Ag2O3 (disilver trioxide) (space group Fdd2) by HSE -> calculated band gap 1.94 eV
Ta2Al5Co (space group Cmmm) by LAK (remark: not the ground state; doubtful: it includes the strain energy of another functional's geometry) -> enthalpy of formation -0.25 eV atom⁻¹
Ca1 Mg1 O4 Sr2 (space group I-4m2) by SG4 -> electron effective mass 0.33 m_0
Al8 Ca3 La1 (space group P3m1) by r2SCAN-L -> calculated band gap 0.00 eV
ordered BaYAgS2Te0.5Se0.5 (space group Amm2) by HSE (remark: doubtful: it includes the strain energy of another functional's geometry) -> mixing enthalpy with respect to Cmcm BaYAgS2Se and Cmcm BaYAgS2Te 6.777 meV/atom
Au1 Cd5 (space group P-62m), on the lattice of AuAg5 by r²SCAN -> room-temperature resistivity 4.1 μΩ cm
ordered Hf0.5Zr0.5Br2.5Cl0.5 (space group Cm) by rVV10 -> volume 29.8 Å3/atom
ordered PbCdS1.5Te0.5 (space group Cm), +0.8% uniaxial strain along [010] by HSE -> lowest zone-center optical phonon frequency (negative if imaginary) -44.45 1/cm
Ag1 Sc1 Y1 Zn1 (space group F-43m) by GGA-PBEsol (remark: without LO-TO splitting) -> maximum zone-center phonon frequency (no LO-TO splitting) 179 1/cm
Au2 Sb1 Tl1 (space group R-3m) by r²SCAN -> mass density 12.33 g/cm^3, average distance from each atom to its closest neighbor 2.861 Å, cell length a 4.216 Å, c lattice constant 18.91 Å, mean bond length between the Tl site and its 6 nearest neighbours 2.983 Å
Ag1 Cu1 S1 Se3 Sn1 Sr1 (space group P1) by GGA-PBEsol -> enthalpy of formation -0.69 eV atom⁻¹
Hf1 Pt1 Se6 Zr1 (space group P3m1), +0.5% biaxial strain in the (0001) plane by LDA -> volume 22.4 Å3/atom